First-principles data

| formula | symmetry | functional | result |
|---|---|---|---|
| monoclinic AgSb3S5 | No. 12 | r2SCAN | mean Bader basin volume (Ag) 19.8 Å³; mean Bader basin volume (Sb) 21.2 Å³; mean Bader basin volume (S) 25.9 Å³ |
| tetragonal Pt2Sc | No. 141 | r2SCAN | mean Bader basin volume (Sc) 9.6 Å³; mean Bader basin volume (Pt) 19.7 Å³ |
| orthorhombic AgBa4I5 | No. 71 | r²SCAN+rVV10 | mean Bader basin volume (Ag) 52.3 Å³; mean Bader basin volume (Ba) 31.0 Å³; mean Bader basin volume (I) 55.4 Å³ |
| monoclinic CdCs2H2Br6 | No. 12 | r²SCAN+rVV10 | mean Bader basin volume (Cs) 39.6 Å³; mean Bader basin volume (Cd) 17.1 Å³; mean Bader basin volume (H) 4.8 Å³; mean Bader basin volume (Br) 38.0 Å³ |
| Gd3Al5O12 | Ia-3d | r2SCAN | mean Bader basin volume (Gd) 13.6 Å³; mean Bader basin volume (Al) 3.4 Å³; mean Bader basin volume (O) 13.7 Å³ |
| CaRuRhC2 | I-4m2 | r2SCAN | mean Bader basin volume (Ca) 13.7 Å³; mean Bader basin volume (Ru) 15.2 Å³; mean Bader basin volume (Rh) 15.3 Å³; mean Bader basin volume (C) 13.0 Å³ |
| trigonal VZrCl6 | No. 163 | r²SCAN+U+rVV10 | mean Bader basin volume (Zr) 11.6 Å³; mean Bader basin volume (V) 11.1 Å³; mean Bader basin volume (Cl) 29.0 Å³ |
| tetragonal GaNi6Hf | No. 123 | r2SCAN | mean Bader basin volume (Hf) 11.8 Å³; mean Bader basin volume (Ni) 11.9 Å³; mean Bader basin volume (Ga) 11.1 Å³ |
| orthorhombic Fe2LaSiN | No. 63 | r2SCAN | mean Bader basin volume (La) 18.8 Å³; mean Bader basin volume (Fe) 12.6 Å³; mean Bader basin volume (Si) 18.0 Å³; mean Bader basin volume (N) 12.8 Å³ |
| monoclinic In4Ag2Ba3 | No. 12 | r2SCAN | mean Bader basin volume (Ba) 30.6 Å³; mean Bader basin volume (Ag) 29.1 Å³; mean Bader basin volume (In) 35.5 Å³ |
| C26H30I6N4S2 | P-1 | r²SCAN+rVV10 | mean Bader basin volume (C) 9.4 Å³; mean Bader basin volume (H) 6.5 Å³; mean Bader basin volume (N) 12.4 Å³; mean Bader basin volume (S) 22.7 Å³; mean Bader basin volume (I) 47.9 Å³ |
| orthorhombic SrSiN2 | No. 33 | r2SCAN | mean Bader basin volume (Sr) 17.1 Å³; mean Bader basin volume (Si) 3.3 Å³; mean Bader basin volume (N) 16.9 Å³ |
| V2GaC | P63/mmc | r2SCAN | mean Bader basin volume (V) 9.4 Å³; mean Bader basin volume (Ga) 17.8 Å³; mean Bader basin volume (C) 10.5 Å³ |
| triclinic Be2HgTl2Cl6 | No. 2 | r²SCAN+rVV10 | mean Bader basin volume (Tl) 31.8 Å³; mean Bader basin volume (Hg) 38.0 Å³; mean Bader basin volume (Be) 1.8 Å³; mean Bader basin volume (Cl) 30.3 Å³ |
| hexagonal InBaGe | No. 194 | r2SCAN | mean Bader basin volume (Ba) 29.9 Å³; mean Bader basin volume (In) 31.0 Å³; mean Bader basin volume (Ge) 33.7 Å³ |
| orthorhombic Ga3Sc3Si | No. 44 | r2SCAN | mean Bader basin volume (Sc) 12.5 Å³; mean Bader basin volume (Ga) 24.1 Å³; mean Bader basin volume (Si) 22.6 Å³ |